DFT results

loss of one H atom from adsorbed CH3N(CH)CH3 to the Ru(0001) surface, leaving CH3N(C)CH3* and H*
functional: r2SCAN+rVV10//rev-vdW-DF2
remark: not checked against measurements
ΔE_rxn (species adsorbed separately): -0.77 eV